{"compound": "N substituting for O near the a-SiO2/a-InGaZnO4 interface", "system": "6.3 angstroms inside the InGaZnO4 (amorphous) from interface 2", "method": "r2SCAN", "remark": "one site in one model; the glass itself may hold the carrier; includes a wider rearrangement of the stack; the same calculation in HSE06 missed its lab check", "transition level above valence band of amorphous InGaZnO4 (+2/-1) [eV]": 1.34}
{"compound": "Zn on Al's site near the interface of amorphous Al2O3 on amorphous InGaZnO4", "system": "2.0 Å into the amorphous Al2O3 from interface 2, at a site bonded to 4 O", "method": "HSE06", "remark": "one site in one model; involves a charge at which the stack's own anions bond to each other; not converged with the cell's size; this method missed its lab check", "transition level above valence band of amorphous InGaZnO4 (+1/-1) [eV]": 1.05, "transition level below conduction band of amorphous InGaZnO4 (+1/-1) [eV]": 1.57, "transition level above valence band of amorphous Al2O3 (+1/-1) [eV]": 0.85, "transition level below conduction band of amorphous Al2O3 (+1/-1) [eV]": 4.59}
{"compound": "C replacing O, plus added F, near the interface of an amorphous HfO2 layer on amorphous InGaZnO4", "system": "0.9 angstroms inside the InGaZnO4 (amorphous) from interface 1", "method": "HISS", "remark": "one site in one model; one charge is only metastable; includes a wider rearrangement of the stack; the same calculation in HSE06 missed its lab check", "transition level above valence band of amorphous InGaZnO4 (+1/0) [eV]": 5.55, "transition level above valence band of amorphous InGaZnO4 (+1/-1) [eV]": 4.79}